DFT results

We ran r2SCAN+rVV10 on a film of PdTe2 (0001) (P-3m1) on Ni3P (110) (I-4) and found that its work of separation W_sep is 1.42 J/m², its d_min (film–substrate) is 2.46 Å and its contact potential difference is -0.00575 eV. We ran r2SCAN+rVV10 on a film of TiO2 (100) (P4_2/mnm) on BaSnO3 (100) (Pm-3m) and found that its work of separation W_sep is 1.25 J/m², its d_min (film–substrate) is 1.93 Å and its potential step due to the interface dipole is 1.64 eV. We ran r2SCAN+rVV10 on P63/mmc Ti3Al(10-10) on I4/mmm MoSi2(001), fit 2 and found that its work of separation W_sep is 4.21 J/m², its d_min (film–substrate) is 2.34 Å and its contact potential difference is -1.11 eV. We ran r2SCAN+rVV10 on a film of Au (100) (Fm-3m) on SrNbO3 (010) (Pnma) and found that its work of separation W_sep is 1.99 J/m², its d_min (film–substrate) is 3.28 Å and its contact potential difference is 2.73 eV. We ran r2SCAN+rVV10 on a film of ZrCl2 (0001) (R3m) on YOF (0001) (R-3m) and found that its work of separation W_sep is 0.251 J/m², its d_min (film–substrate) is 3.05 Å and its potential step due to the interface dipole is 0.0467 eV. When a film of ZnWO4 (111) (P2/c) on ZrO2 (11-1) (P2_1/c), lattice match 2 is calculated with r2SCAN+rVV10, the work of separation W_sep is 1.56 J/m², the d_min (film–substrate) is 1.95 Å and the potential step due to the interface dipole is 0.227 eV. We ran r2SCAN+rVV10 on a film of Cu2MgSiSe4 (110) (Pmn2_1) on CaH2 (100) (Pnma) and found that its work of separation W_sep is 0.554 J/m², its d_min (film–substrate) is 1.58 Å and its potential step due to the interface dipole is 0.419 eV. We ran r2SCAN+rVV10 on a film of NbN (10-11) (P-6m2) on MnPS3 (001) (C2/m) (remark: this method failed a lab check: work of separation) and found that its work of separation W_sep is 2.26 J/m². We ran r2SCAN+rVV10 on a film of Pd7Se4 (100) (P2_12_12) on Cu (110) (Fm-3m), lattice match 4 and found that its work of separation W_sep is 2.58 J/m², its d_min (film–substrate) is 2.39 Å and its contact potential difference is 0.656 eV. We ran r2SCAN+rVV10 on a film of WSe2 (0001) (P6_3/mmc) on BaSe3 (100) (P-42_1m) and found that its work of separation W_sep is 0.274 J/m², its d_min (film–substrate) is 3.18 Å and its potential step due to the interface dipole is -0.130 eV. We ran r2SCAN+rVV10 on R-3 Zn2SiO4(21-31) on I-42d SiO2(101) and found that its work of separation W_sep is 1.23 J/m², its d_min (film–substrate) is 1.61 Å and its potential step due to the interface dipole is -0.341 eV. When a film of MoO3 (100) (Pnma) on AlInP2 (100) (P-4m2) [zincblende (110)] is calculated with r2SCAN+rVV10, the work of separation W_sep is 0.840 J/m², the d_min (film–substrate) is 1.67 Å and the potential step due to the interface dipole is 0.969 eV.